Computed values

transition-state theory on RPBE//r2SCAN+rVV10 run on (2×1) phase of Cl-covered Si(001), reaction H(g) + Cl* → HCl(g) (abstraction by a radical) at a surface Si atom, cell cross-section 2.36 nm² parallel to the surface (remark: r2SCAN+rVV10 missed its lab check on barriers) finished: log10 of the rate in s⁻¹ per unoccupied site for gas-phase reactant at 1 Torr crossing the barrier at 400 °C = 3.9, log10 of the rate in s⁻¹ per unoccupied site for gas-phase reactant at 1 Torr crossing the barrier at 600 °C = 4.4, log10 of the rate in s⁻¹ per unoccupied site for gas-phase reactant at 1 Torr crossing the barrier at 800 °C = 4.7, log10 of the rate in s⁻¹ per unoccupied site for gas-phase reactant at 1 Torr crossing the barrier at 1000 °C = 5.0